DFT results

[LDA] perovskite CaTiO3 with 2 K for Ca and 1 O vacancy in 8 formula units, lowest arrangement found, stress-free, space group Pm, pseudocubic axes a ≤ b ≤ c, single domain at 0 K and fixed strain (remark: the same calculation in r2SCAN+rVV10 missed its lab check; the perovskite cell's tilts and polarity may come from its cation order; functionals disagree over twofold along one direction; the cell is polar, so this may be a frozen ferroelectric's response; r2SCAN+rVV10 overestimates undoped CaTiO3's permittivity): average static dielectric constant = 115, static k-value in the a direction = 155, static dielectric constant along b = 88.7, static dielectric constant along c = 101
[HSE] monoclinic Hf₀.₅Zr₀.₅O₂ (P21/c) with Sr on 3.12% of its metal sites, 1.56% of its O sites vacant as charge compensation and an extra 1.56% vacant without it, 0 GPa, Zr₁₆Hf₁₅SrO₆₂ quasirandom supercell, single configuration (remark: not checked against measurements): average clamped static dielectric constant = 18.4, ε_∞ (mean) = 4.50, lowest principal static dielectric constant at constant strain = 15.5, intermediate principal value of the clamped static dielectric tensor = 19.1, maximum principal static dielectric constant, strain-clamped = 20.5
[r2SCAN+rVV10] tetragonal (P42/nmc) Hf0.5Zr0.5O2 with Sr on 6.25% of the cation sites and Ta on 12.5% of the cation sites, stress-free, one quasi-random Hf13Zr13Ta4Sr2O64 cell (remark: this method missed its lab check; the tetragonal cell is distorted, and is tetragonal only on average): average clamped static dielectric constant = 29.5, lowest principal static dielectric constant at constant strain = 26.0, intermediate principal value of the clamped static dielectric tensor = 30.2, maximum principal static dielectric constant, strain-clamped = 32.4
[HSE] (Al, V) co-doped monoclinic ZrO₂ (P21/c) with 3.12% Al and 3.12% V on the cation sites, 0 GPa, Zr₃₀AlVO₆₄ quasirandom supercell, single configuration: average clamped static dielectric constant = 20.2, lowest principal static dielectric constant at constant strain = 16.7, intermediate principal value of the clamped static dielectric tensor = 20.9, maximum principal static dielectric constant, strain-clamped = 23.1